Sr₈S₂TeSe₅ (Immm, #71)
functional: HSE06
E_form: -2.22 eV per atom

Ga₁₄Se₇Bi₂Te₁₂ (P1, #1), far pair
functional: HSE06
calculated maximum bandgap in the neighbourhood of the Fermi energy: 1.263 eV
calculated E_gap (HOMO-LUMO): 0.000 eV